{"formula": "isolated Sb atom in bulk Ag at a temperature of 110 °C", "xc": "LDA", "solute relaxation volume [Å^3]": 7.70, "attempt frequency Γ0 [THz]": 2.33, "solute diffusion activation energy [eV]": 1.59, "common logarithm of the diffusion constant of the solute in cm²/sec": -22.96}